Simulation summary

According to GW (G₀W₀@PBE), Y2ScInN4 (yttrium scandium indium nitride) (P2/m, monoclinic) has a calculated band gap of 1.47 eV.

At the HSE06 level, Pb6SiO8 (P6_3mc, hexagonal) shows a calculated band gap of 3.27 eV.